DFT results

- NbRhAu in I4mm, (1 1 0) surface, 9.5 Å thick: HSE06 calculated E_gap 0.00 eV
- LaPt₂SnP in P4/nmm: HISS calculated E_gap 0.00 eV
- CuAgB₂S₄ in I4̄: r²SCAN calculated E_gap 2.16 eV
- Sc₃Au₂Ga₄ in C2/m: HSE12s calculated E_gap 0.00 eV
- Ru₃PtAl₄ in R3̄m, (112̄0) surface, 10.5 Å thick: r²SCAN calculated E_gap 0.00 eV
- Mn₃Sb, (111) thin film, around 9 Å in thickness: r²SCAN calculated E_gap 0.00 eV
- CuAgBiO₃ in Pc: r2SCANh calculated E_gap 1.33 eV
- La₆AlSb₂, (101̄0) thin film, thickness ≈ 7 Å, indices referred to the ordered cell: HSE06 calculated E_gap 0.00 eV
- TaRuRhGa in I4̄m2: r²SCAN calculated E_gap 0.00 eV
- Ga₃SiCN₃ in Pm: PBEsol calculated E_gap 2.56 eV
- ordered Cd₀.₅Zn₀.₅S₀.₇₅Te₀.₂₅ in R3m: HSE06 calculated E_gap 0.50 eV
- LaSc₂Al₂ in P4/mbm: HISS+SOC calculated E_gap 0.00 eV